With PET-OMat-S+D3(BJ) (machine-learned potential), we obtain for ScBr2I in C2/m a B0 of 16 GPa.
With SevenNet-0 (machine-learned potential), we obtain for C15 LaRu2 in Fd-3m (remark: without LO-TO splitting) a highest Γ-point phonon frequency of 137 cm⁻¹.
With DFT (LDA), we obtain for SnSi7 in P3m1 (+1.2% biaxial strain in the (0001) plane) a density of states within about 0.2 eV of the Fermi energy of 0.105 states/eV per atom, a strain energy per atom of 3.569 meV/atom and an average in-plane stress (σxx + σyy)/2 (tensile > 0) of 2.259 GPa.
With DFT-r2SCAN, we obtain for RbK2LaBr6 in R3 (+1% biaxial strain in the (0001) plane, other dimensions held) a strain energy per atom of 0.825 meV/atom and an average in-plane stress (σxx + σyy)/2 (tensile > 0) of 0.310 GPa.
With DFT-HSE06, we obtain for HgCd3STe3 in R3m an electron effective mass m* of 0.08 m_e.
Calculations on BiSbS2Te in Cm with PBEsol+D3 (remark: doubtful: it includes the strain energy of another functional's geometry) yield an E_mix (ref. Bi2S2Te and Sb2S2Te, both R3m) of 1.403 meV/atom.
Calculations on Zn5S4Se in R3m with PBEsol+D3 yield a cell volume per atom of 19.7 Å3/atom.
With SCAN+rVV10, we obtain for TaSe2H in R3m a hole eff. mass (directional harmonic avg.) of 0.952 m_e.